Simulation summary

crystal & space group & functional & result \\
\hline
RbCuSbCl6 & P1 & r2SCAN+rVV10 & Cu-site μ$_{spin}$ magnitude (incl. SOC) 0.57 Bohr magnetons \\
Li$_{3}$NpHf$_{2}$S$_{6}$ & C2/m, no. 12 & DFT (r2SCAN) & Np-site μ$_{spin}$ magnitude (incl. SOC) 3.34 Bohr magnetons \\
Co5Ir & Cmmm & DFT (r2SCAN) & Co-site μ$_{spin}$ magnitude (incl. SOC) 2.03 Bohr magnetons; Ir-site μ$_{spin}$ magnitude (incl. SOC) 0.79 Bohr magnetons; net μ$_{spin}$ (SOC) 10.44 μB per formula unit \\
CrRhPt14 & P4/mmm & DFT (r2SCAN) & Cr-site μ$_{spin}$ magnitude (incl. SOC) 3.05 Bohr magnetons; Rh-site μ$_{spin}$ magnitude (incl. SOC) 0.55 Bohr magnetons; net μ$_{spin}$ (SOC) 0.77 μB per formula unit \\
PdPt3 & Pm-3m & DFT (r2SCAN) & Pd-site μ$_{spin}$ magnitude (incl. SOC) 0.00 Bohr magnetons; Pt-site μ$_{spin}$ magnitude (incl. SOC) 0.00 Bohr magnetons; net μ$_{spin}$ (SOC) 0.00 μB per formula unit \\
TiPdAu4 & P21/m & DFT (r2SCAN) & Ti-site μ$_{spin}$ magnitude (incl. SOC) 0.58 Bohr magnetons \\
Cs$_{2}$Li$_{2}$PaTe$_{4}$ & C2/m, no. 12 & r2SCAN+rVV10 & Pa-site μ$_{spin}$ magnitude (incl. SOC) 0.98 Bohr magnetons \\
Rb$_{2}$OsBr$_{2}$Cl$_{4}$ & Fmmm, no. 69 & r2SCAN+rVV10 & Os-site μ$_{spin}$ magnitude (incl. SOC) 1.08 Bohr magnetons \\
Sr2RuTaO6 & C2/m & DFT (r2SCAN) & Ru-site μ$_{spin}$ magnitude (incl. SOC) 0.60 Bohr magnetons; net μ$_{spin}$ (SOC) 0.99 μB per formula unit \\
Rb3Cr2PuSe6 & C2/m & r2SCAN+rVV10 & Cr-site μ$_{spin}$ magnitude (incl. SOC) 3.05 Bohr magnetons; Pu-site μ$_{spin}$ magnitude (incl. SOC) 4.59 Bohr magnetons; net μ$_{spin}$ (SOC) 10.85 μB per formula unit \\
HfNi$_{3}$Pt$_{4}$ & I4/mmm, no. 139 & DFT (r2SCAN) & Pt-site μ$_{spin}$ magnitude (incl. SOC) 0.17 Bohr magnetons; net μ$_{spin}$ (SOC) 2.62 μB per formula unit \\
TlNiRuCl$_{6}$ & P312, no. 149 & r2SCAN+U+rVV10 & Ni-site μ$_{spin}$ magnitude (incl. SOC) 1.66 Bohr magnetons; Ru-site μ$_{spin}$ magnitude (incl. SOC) 0.69 Bohr magnetons \\